Computed values

When GaMoO3 (C2/c, monoclinic) is calculated with HSE06 hybrid DFT (remark: not the ground state; doubtful: the run may have ended in a false, metastable or unconverged electronic or spin state), the magnetic moment is 0.40 μB/atom.
When the Cr2N5Ti3 (0 0 1) surface (Immm, orthorhombic) (14.6 Å thick film) is calculated with GGA-PBEsol, the magnetic moment is 0.42 μB/atom.
We ran r2SCAN meta-GGA on orthorhombic dicobalt silicide and found that its magnetic moment is 0.51 μB/atom.
We ran GGA-PBEsol on the Co2Ga3V (1 1 0) surface (P4/mmm, tetragonal) (5.9 Å thick film) (remark: doubtful) and found that its magnetic moment is 0.20 μB/atom.
When the (110) surface of MnNi2Al3 (P4/mmm) (4.0 Å film) is calculated with r2SCAN meta-GGA, the magnetic moment is 0.61 μB/atom.
When a free-standing 2D crystal of HfS6VZr (R3, rhombohedral) (2-layer slab) is calculated with rVV10, the magnetic moment is 0.11 μB/atom.
When the hcp cobalt metal (0001) surface (17.9 Å thick film) is calculated with GGA-PBEsol, the magnetic moment is 1.59 μB/atom.
We ran WC on Er2Mg (I4/mmm, tetragonal) and found that its magnetic moment is 1.52 μB/atom.